- Mo at the Ir Σ3 (112)[11̄0] symmetric tilt GB (fcc), solute swapped for an Ir atom 1.4 Å from the plane of the boundary, one per 0.72 nm² of boundary area: r2SCAN (remark: this method missed its lab check) segregation energy from a substitutional site in bulk Ir (negative if bound) 0.17 eV
- titanium at the coincidence interface joining Ir(111) to a graphene bilayer, one solute atom per 0.83 nm², matched at 13:16 surface cells, rotated by 13.9°, graphene strained by -0.5% and -0.5%: rev-vdW-DF2 (remark: not checked against measurements; an idealized interface, with no sites tried inside the graphene) segregation energy from a substitutional site in bulk Ir (negative if bound) (most stable site) -0.48 eV
- Ti segregant at the Ta-terminated Ir(111)/WC-type TaN(0001) coincidence interface, 1.02 nm² of interface per solute atom, surface cell ratio 16:13, relative rotation 13.9°, residual TaN strain 2.7% / 2.7%: r2SCAN (remark: not checked against measurements; an idealized interface, with no sites tried inside the TaN) segregation energy from a substitutional site in bulk Ir (negative if bound) (most stable site) 0.13 eV